Calculations on the gas-phase dissociative ionization e⁻ + AcOnBu → nBu⁺ (rearranged) + OAc + 2 e⁻ (parent molecule: butyl acetate) with ωB97M-V//ωB97X-D3(BJ) yield a thermochemical threshold energy at 0 K of 10.80 eV. With B2GP-PLYP-D3(BJ)//ωB97X-D3(BJ), we obtain for the formation of the SiFBrI⁺/I⁻ ion pair in electron collisions with free SiFBrI2 molecules (remark: not checked against measurements) a thermochemical threshold energy at 0 K of 7.80 eV. Calculations on the gas-phase dissociative ionization e⁻ + RhCp(CO)(NMe3) → RhCp(NMe3)⁺ + CO + 2 e⁻ with B2GP-PLYP-D3(BJ)//ωB97X-D3(BJ) (remark: not checked against measurements) yield a thermochemical threshold energy at 0 K of 7.96 eV. Calculations on the gas-phase ion-pair formation e⁻ + Al(MeCp)Me → Al(MeCp)⁺ + CH3⁻ + e⁻ with CCSD(T)//ωB97X-D3(BJ) (remark: not checked against measurements) yield a thermochemical threshold energy at 0 K of 8.46 eV.